Q: What does HSE06 give for MgZn2S2Te in No. 156?
A: The theoretical band gap is 1.50 eV.

Q: What does r2SCAN+SOC give for intermetallic CaYCu2Ga4 in No. 38?
A: The volume is 17.7 Å³ per atom.

Task: estimate the HSE06 result for the zinc germanide ZnGe in No. 2 (on the lattice of AlGe).
Answer: density of states within about 0.2 eV of the Fermi level 0.439 states/eV per atom and mean Fermi velocity 7.769 10⁵ m/s

Task: estimate the DD-r2SCANH result for magnesium orthogermanate in No. 227 (-1% biaxial strain in the (001) plane).
Answer: theoretical band gap 7.17 eV
Measurements on Mg2GeO4 (spinel, Fd-3m) find an optical gap of 5.1 eV (film, spectroscopic ellipsometry).

Task: estimate the Stillinger-Weber (force field) result for Cd2ZnSe2Te in No. 119.
Answer: volume 27.8 Å³ per atom

Task: estimate the SOGGA result for the manganese cobalt sulfide MnCoS2 in No. 115 (remark: doubtful: it includes the strain energy of another functional's geometry).
Answer: formation energy -0.61 eV per atom

Task: estimate the PET-OMAD-S (machine-learned potential) result for SiSeS in No. 24.
Answer: transverse speed of sound in a polycrystal 2.364 km/s and elastic Debye temperature 271.0 K

Q: What does rev-vdW-DF2 give for In2B5N6P in No. 160?
A: The density of states within about 0.4 eV of the Fermi level is 0.143 states/eV per atom.

Q: What does HSE06 give for intermetallic Ir4Cu3 in No. 146 (at 5 GPa)?
A: The volume is 13.0 Å³ per atom.

Q: What does PBEsol give for intermetallic Ti5Pd in No. 65 (+2% uniaxial strain along [100])?
A: The lowest optical phonon at the zone centre (negative if imaginary) is 70.55 cm⁻¹.

Q: What does HSEsol give for the titanium zinc silicide TiZn2Si in No. 123 (+2% biaxial strain in the (001) plane, other dimensions held) (remark: without LO-TO splitting)?
A: The highest zone-center phonon is 313 cm⁻¹.

Q: What does PBEsol give for Al8P7As in P3m1?
A: The elastic constant C13 is 44.70 GPa, the elastic constant C33 is 168.2 GPa, the elastic constant C44 is 35.11 GPa, the Poisson's ratio (Hill average) is 0.283, the Vickers hardness (empirical estimate) is 6.518 GPa and the longitudinal speed of sound in a polycrystal is 7.489 km/s.

Task: estimate the HSE06 result for intermetallic Ni3Pb in No. 221.
Answer: density of states within about 0.2 eV of the Fermi level 0.472 states/eV per atom and mean Fermi velocity 1.937 10⁵ m/s

Q: What does HSE06 give for the actinium yttrium thallium telluride Ac2YTl3Te6 in No. 12?
A: The density is 6.857 g/cm³, the mean distance to the nearest neighbour is 3.248 Å, the lattice constant a is 8.128 Å, the lattice constant b is 14.06 Å, the lattice constant c is 8.584 Å and the β of the conventional cell is 108.4 °.

Q: What does Stillinger-Weber (force field) give for CdZn4SeTe4 in R3m (-2.4% biaxial strain in the (10-10) plane)?
A: The volume is 27.5 Å³ per atom.

Q: What does r2SCAN give for intermetallic VCu3 in No. 139 (on the lattice of VNi3)?
A: The lowest optical phonon at the zone centre (negative if imaginary) is 215.2 cm⁻¹.

Task: estimate the DD-r2SCANH result for the strontium magnesium sulfide Sr5MgS6 in No. 12 (+2.4% uniaxial strain along [010]).
Answer: theoretical smallest direct gap 4.796 eV

Task: estimate the BLYP result for the rubidium oxide RbO in No. 71 (on the lattice of CsO).
Answer: electron effective mass 0.80 electron masses

Q: What does r2SCAN give for V4ZnC2Sb in No. 187?
A: The theoretical band gap is 0.00 eV.

Q: What does PBEsol give for BaSr2ZrAl2O9 in No. 164 (+1% biaxial strain in the (0001) plane) (remark: without LO-TO splitting)?
A: The highest zone-center phonon is 753 cm⁻¹.

Task: estimate the r2SCAN+D3(BJ) result for Na2HOBr in No. 11.
Answer: volume 16.1 Å³ per atom

Q: What does r2SCAN give for the cesium calcium magnesium arsenide Cs2CaMgAs2 in No. 115?
A: The lowest optical phonon at the zone centre (negative if imaginary) is 51.88 cm⁻¹, the mean electronic relative permittivity is 5.910 and the long-wavelength refractive index (mean over directions) is 2.431.

Q: What does DD-r2SCANH give for Cs4Li4Te3S in I4mm?
A: The theoretical smallest direct gap is 3.960 eV.

Task: estimate the r2SCAN result for AlIn2Se2P2 in No. 12 (remark: without LO-TO splitting).
Answer: highest zone-center phonon 316 cm⁻¹

Q: What does HSEsol give for the zirconium platinum oxide ZrPtO4 in No. 109?
A: The theoretical band gap is 2.79 eV.

Q: What does PBEsol give for ordered SrS0.25Se0.75 in No. 47?
A: The formation energy is -2.11 eV per atom.

Q: What does PBEsol+DMFT give for the calcium rhodium arsenide Ca2Rh3As in No. 166 (+1% biaxial strain in the (0001) plane)?
A: The largest lasting moment of a d shell in the paramagnet is 0.057 μB, the largest instantaneous moment of a d shell is 1.088 μB and the mass enhancement of the quasiparticles is 1.119.

Q: What does vdW-DF-C09 give for intermetallic Rb2LiBi in No. 63?
A: The theoretical smallest direct gap is 0.544 eV.

Q: What does r2SCAN give for KTlCu2Br3Cl in P1?
A: The theoretical band gap is 2.68 eV.

Q: What does r2SCAN give for MgScGa2 in P4/mmm?
A: The volume is 17.9 Å³ per atom.

Q: What does SCAN+rVV10 give for the manganese nickel palladium selenide MnNiPdSe6 in No. 149 (remark: not the ground state)?
A: The magnetic moment is 0.36 μB per atom.

Q: What does PBEsol give for intermetallic Ag8CuNi in No. 65 (remark: doubtful: the k-mesh, or the interpolation on it, may be too coarse)?
A: The lattice constant a is 4.003 Å, the lattice constant b is 19.36 Å and the lattice constant c is 3.993 Å.